Simulation summary

a Mn6Ga29(001) slab (P-1, no. 2) was studied in r²SCAN, where its surface energy equals 1.02 J/m2.
Within r²SCAN, a Pb16Zn4Ti3SnNb8O48(010) slab (Cm, no. 8) (remark: perhaps lowered by a distortion) is found to have a surface energy of 1.25 J/m2.
a WSe7F48(2-1-13) slab (R-3, no. 148) was studied in r2SCAN+rVV10, where its surface energy equals 0.13 J/m2.
a SrPd2Zn2(112) slab (I4/mmm, no. 139) was studied in r²SCAN, where its surface energy equals 0.90 J/m2.